Calculated properties

Cd₂HgS₃ (space group P3m1) was studied in DFT (r2SCAN), where its bulk modulus equals 60 GPa.

BiNaO₆TiZr (space group Cm) was studied in MACE-MPA-0 (machine-learned potential), where its volume equals 17.0 Å³ per atom.

HfS₄Sn (space group Cmmm) was studied in DFT (PBE), where its density of states within about 0.2 eV of the Fermi level equals 0.075 states/eV per atom.

Cr₂O₁₀P₂Sr (space group Fddd) was studied in PBE+U, where its energy of formation equals -2.61 eV per atom.

Pb₃Se₄Sn (space group P4/mmm) (+2.4% axial strain in the [110] direction) was studied in DFT (PBE), where its lattice constant a equals 4.412 Å, its lattice constant c equals 12.38 Å, its density equals 7.281 g/cm³, its mean distance to the nearest neighbour equals 3.067 Å, its shortest distance from Sn to its first shell of neighbours equals 3.048 Å and its longest distance from Sn to its first shell of neighbours equals 3.159 Å.

AsBrCrLi (space group P3m1) was studied in DFT (PBE), where its energy of formation equals -0.59 eV per atom.

Within DFT (r2SCAN), CGeSiSn (space group R3m) (remark: doubtful: it includes the strain energy of another functional's geometry) is found to have an energy of formation of 0.27 eV per atom.

Within rev-vdW-DF2, CTa (space group P3m1) (under 8 GPa pressure) is found to have a density of states within about 0.4 eV of the Fermi level of 0.395 states/eV per atom.

Mo₂S₃Te (space group P3m1) (+1% axial strain in the [112̄0] direction) was studied in hybrid DFT (HSE06), where its calculated smallest direct gap equals 1.094 eV.

Within GFN1-xTB (tight binding), Al₂As₃Ga₄P₃ (space group P1) (-1% axial strain in the [010] direction) is found to have a volume of 22.5 Å³ per atom.

Within PW91, TiTa2NbN4 (space group P2/m) (on the lattice of ZrTa2NbN4) is found to have a density of states within about 0.2 eV of the Fermi level of 0.467 states/eV per atom.

CrCu₂Na₄O₆ (space group Cm) was studied in DFT (r2SCAN), where its largest spin moment on one atom equals 2.820 μB.

Within LAK, Hf2Zr3O10 (space group C2/m) is found to have a mean electron mass of 0.97 electron masses.

CHfV (space group Pnma) was studied in DFT (PBEsol), where its calculated band gap equals 0.00 eV.

Within DFT (PBE), AuGaSTe (space group R3m) is found to have a density of 6.561 g/cm³, a mean distance to the nearest neighbour of 2.445 Å and a lattice constant a of 4.256 Å.

GeN₈Si₂Sn₃ (space group Pm) (biaxially strained by +1.5% in the (010) plane) was studied in DFT (PBEsol), where its volume equals 14.0 Å³ per atom.